Simulation summary

[HISS] an O vacancy with 2 La in place of Hf and Zr beside it near the interface of orthorhombic Hf0.5Zr0.5O2(100) on amorphous Al2O3, 0.0 Å into the amorphous Al2O3 from interface 1 (remark: one site in one model; a lower structure may be missing; a hybrid's energy for a metal is a doubtful reference; not checked against measurements): passivation reaction energy (negative if exothermic) exchanging atoms with double hcp La, hcp Hf and hcp Zr (Fermi level at mid-gap of orthorhombic Hf0.5Zr0.5O2) = 2.93 eV